Computed values

crystal, symmetry, system, functional, remark, result
BTO (BaTiO₃), P4mm, "cleavage on the (110) plane, tetragonal perovskite, cut dividing one atomic layer between the two sides, O outermost on both", PBEsol on rescaled r2SCAN geometries, "not checked against measurements; in r2SCAN the structure is unstable, or nearly so, even before it's strained; this cut was chosen for its relaxed work, and a flat one may break fewer bonds", "rigid W_sep (both faces together, unrelaxed) 4.16 J m⁻²; critical stress σ_c for rigid cleavage, estimated at the r²SCAN peak-stress opening 28.3 GPa"
hafnium disilicide (HfSi₂), Cmcm, "cleavage on the (110) plane, C49, cell axes c < a < b, cleavage between planes separated by 0.70 Å, Si exposed on each surface", r2SCAN, not checked against measurements; r2SCAN probably overstates the clean faces' magnetism, "rigid W_sep (both faces together, unrelaxed) 4.18 J m⁻²; ideal cleavage strength (rigid separation) 26.3 GPa; opening δ at σ_max 0.6 Å; rigid decohesion energy per bond crossing the cleavage plane 0.71 eV"
palladium silicide (Pd₂Si), P-62m, "cleavage on the (10-10) plane, Fe₂P structure type, 1.49 Å gap between the cut planes, mixed Pd/Si termination on one side, pure Pd on the opposite side", r2SCAN+rVV10 on r2SCAN geometries, not checked against measurements, "rigid W_sep (both faces together, unrelaxed) 4.38 J m⁻²; critical stress σ_c for rigid cleavage, estimated at the r²SCAN peak-stress opening 26.2 GPa"
fcc Rh(111) / ~10 Å melt-quenched Ta₂N / fcc Rh(111) junction, -, "lowest-energy sample out of 3 small ones, listed bottom-up, close-packed directions aligned, the two leads aligned", PBEsol, the same calculation in r2SCAN missed its lab check; a learned potential made the glass; the film has at least partly crystallized, "rigid work of separation at the weakest rigid cut 3.84 J m⁻²; W_sep (relaxed) at the weakest rigid cut 3.57 J m⁻²; W_sep (rigid), lower Rh to Ta₂N 6.43 J m⁻²; rigid work of separation between the Ta₂N and the upper Rh 6.69 J m⁻²"
strontium fluoride (SrF₂), Fm-3m, "cleavage on the (211) plane, CaF2-type, interlayer spacing of 1.18 Å at the cleavage plane, mixed Sr–F termination on both faces", r2SCAN, not checked against measurements, "rigid W_sep (both faces together, unrelaxed) 2.42 J m⁻²; ideal cleavage strength (rigid separation) 12.0 GPa; opening δ at σ_max 0.68 Å; rigid decohesion energy per bond crossing the cleavage plane 0.39 eV"
niobium monocarbide (NbC), Fm-3m, "cleavage on the (111) plane, fracture surfaces ending in C and Nb layers respectively, originally 1.29 Å apart", PBEsol on rescaled r2SCAN geometries, not checked against measurements; may be of another magnetic state, "rigid W_sep (both faces together, unrelaxed) 10.07 J m⁻²; critical stress σ_c for rigid cleavage, estimated at the r²SCAN peak-stress opening 67.2 GPa"
Re, P63/mmc, "cleavage on the (0001) plane, cut between atomic planes 2.23 Å apart", r2SCAN+rVV10 on r2SCAN geometries, "not checked against measurements; in r2SCAN the structure is unstable, or nearly so, even before it's strained", "rigid W_sep (both faces together, unrelaxed) 6.96 J m⁻²; critical stress σ_c for rigid cleavage, estimated at the r²SCAN peak-stress opening 46.5 GPa"
IrAl₃, P6₃/mmc, "cleavage on the (0001) plane, Na₃As-type, cut at an interlayer spacing of 1.24 Å, symmetric Al termination", r2SCAN+rVV10 on r2SCAN geometries, not checked against measurements; r2SCAN probably overstates the clean faces' magnetism, "rigid W_sep (both faces together, unrelaxed) 3.60 J m⁻²; critical stress σ_c for rigid cleavage, estimated at the r²SCAN peak-stress opening 24.8 GPa"
molybdenum phosphide (MoP), P-6m2, "cleavage on the (11-20) plane, WC structure, interlayer spacing of 1.62 Å at the cut, mixed Mo/P termination on both faces", PBEsol on rescaled r2SCAN geometries, not checked against measurements; may be of another magnetic state, "rigid W_sep (both faces together, unrelaxed) 5.98 J m⁻²; critical stress σ_c for rigid cleavage, estimated at the r²SCAN peak-stress opening 42.3 GPa"
zirconium dioxide (ZrO₂), P2₁/c, "cleavage on the (010) plane, baddeleyite-type, setting with a < b < c and β = 99°, cut at an interlayer spacing of 0.08 Å, O termination on both faces", r2SCAN, not checked against measurements, "rigid W_sep (both faces together, unrelaxed) 5.83 J m⁻²; ideal cleavage strength (rigid separation) 42.5 GPa; opening δ at σ_max 0.56 Å; rigid decohesion energy per bond crossing the cleavage plane 1.23 eV"
TiSi2, Cmcm, "cleavage on the (100) plane, C49 structure, axes a < c < b, a cut that shares one atomic plane's atoms between the two sides, with 1 Ti and 1 Si per cell outermost on one side and 1 Ti and 3 Si per cell on the other", PBEsol on rescaled r2SCAN geometries, "not checked against measurements; this cut was chosen for its relaxed work, and a flat one may break fewer bonds", "rigid W_sep (both faces together, unrelaxed) 4.85 J m⁻²; critical stress σ_c for rigid cleavage, estimated at the r²SCAN peak-stress opening 31.5 GPa"
cobalt aluminide (CoAl), Pm-3m, "cleavage on the (110) plane, cleaved between atomic layers 1.99 Å apart, each surface terminated by both Co and Al", r2SCAN, "not checked against measurements; alternating moments, which are left out, would lower it", "rigid W_sep (both faces together, unrelaxed) 5.07 J m⁻²; ideal cleavage strength (rigid separation) 38.1 GPa; opening δ at σ_max 0.53 Å; rigid decohesion energy per bond crossing the cleavage plane 0.45 eV"